bulk Ge (Fd-3m) containing In_Ge defects at a site fraction of 1.56% (6.8×10²⁰ cm⁻³), periodic dopants in charge state q = 0, undoped lattice parameters from r2SCAN, w/o SOC, CB edge taken as Ec(L) by HSE06 on r²SCAN geometries (remark: not checked against measurements) => free-hole count per dopant 1
2H-MoTe2 (P63/mmc) with Nb on 12.5% of the Mo sites (1.6×10²¹ cm⁻³), bulk layered crystal, periodic array of neutral dopants, at the undoped r2SCAN+rVV10 lattice, no spin-orbit coupling by r²SCAN on r²SCAN+rVV10 geometries (remark: not checked against measurements) => free-hole count per dopant 1
InP (F-43m) with Ge on 6.25% of the P sites (1.2×10²¹ cm⁻³), periodic array of neutral dopants, at the undoped r2SCAN+rVV10 lattice, no spin-orbit coupling by TASK on r²SCAN geometries (remark: not checked against measurements) => free-hole count per dopant 1
GaAs (F-43m) with C replacing 3.7% of the As atoms (8.1×10²⁰ cm⁻³), regularly spaced neutral dopants, constrained to the pristine r2SCAN cell, no SO coupling by TASK on r²SCAN geometries (remark: not checked against measurements) => free-hole count per dopant 1
GaAs (F-43m) with Si replacing 3.7% of the As atoms (8.1×10²⁰ cm⁻³), regularly spaced neutral dopants, constrained to the pristine r2SCAN cell, no SO coupling by HSE06 on r²SCAN geometries (remark: not checked against measurements) => free-hole count per dopant 1, computed band gap of the pristine host 1.318 eV
SiGe (F-43m) with Al replacing 1.56% of the Si atoms (3.7×10²⁰ cm⁻³), ordered alloy, periodically repeated neutral dopants, lattice constants fixed at the undoped r2SCAN values, no SOC by DFT (r2SCAN) (remark: not checked against measurements) => free-hole count per dopant 1
InAs (F-43m) with Si replacing 1.56% of the As atoms (2.8×10²⁰ cm⁻³), neutral dopants in a periodic supercell, lattice constants fixed at the undoped r2SCAN+rVV10 values, without SOC by TASK on r²SCAN geometries (remark: not checked against measurements) => free-hole count per dopant 1
zinc-blende SiC (3C, F-43m) containing 4.5×10²⁰ B atoms/cm³ in place of 0.926% of the Si atoms, regularly spaced neutral dopants, constrained to the pristine r2SCAN cell, no SO coupling by DFT (r2SCAN) (remark: not checked against measurements) => free-hole count per dopant 1
3C-SiC (F-43m) with B on 6.25% of the C sites (3.0×10²¹ cm⁻³), periodic array of neutral dopants, at the undoped r2SCAN lattice, no spin-orbit coupling by HSE06 on r²SCAN geometries (remark: not checked against measurements) => free-hole count per dopant 1, computed band gap of the pristine host 2.223 eV
GaAs (F-43m) with Be replacing 3.7% of the Ga atoms (8.1×10²⁰ cm⁻³), regularly spaced neutral dopants, constrained to the pristine r2SCAN cell, no SO coupling by LAK on r²SCAN geometries (remark: not checked against measurements) => free-hole count per dopant 1
substitutional Si_(1−x)Tl_x (Fd-3m, x = 3.12%, [Tl] = 1.5×10²¹ cm⁻³), regularly spaced neutral dopants, constrained to the pristine r2SCAN cell, no SO coupling by DFT (r2SCAN) (remark: not checked against measurements) => free-hole count per dopant 1
InAs (F-43m) with Ge on 3.12% of the As sites (5.6×10²⁰ cm⁻³), periodic array of neutral dopants, at the undoped r2SCAN+rVV10 lattice, no spin-orbit coupling by DFT (r2SCAN) (remark: not checked against measurements) => free-hole count per dopant 1
P-4m2 Si3Ge with 3.8×10²⁰ B atoms/cm³ occupying 3.12% of the Ge positions, ordered alloy, periodically repeated neutral dopants, lattice constants fixed at the undoped r2SCAN values, no SOC by HSE06 on r²SCAN geometries (remark: not checked against measurements) => free-hole count per dopant 1, computed band gap of the pristine host 0.905 eV
GaAs (F-43m) with Be replacing 3.12% of the Ga atoms (6.9×10²⁰ cm⁻³), regularly spaced neutral dopants, constrained to the pristine r2SCAN cell, no SO coupling by HSE06 on r²SCAN geometries (remark: not checked against measurements) => free-hole count per dopant 1, computed band gap of the pristine host 1.304 eV
InAs (F-43m) with Zn replacing 3.7% of the In atoms (6.6×10²⁰ cm⁻³), neutral dopants in a periodic supercell, lattice constants fixed at the undoped r2SCAN+rVV10 values, without SOC by HSE06 on r²SCAN geometries (remark: not checked against measurements) => free-hole count per dopant 1, computed band gap of the pristine host 0.399 eV
3C-SiC (space group F-43m) doped with 3.0×10²¹ cm⁻³ Ga occupying 6.25% of the Si sites, regularly spaced neutral dopants, constrained to the pristine r2SCAN cell, no SO coupling by TASK on r²SCAN geometries (remark: not checked against measurements) => free-hole count per dopant 1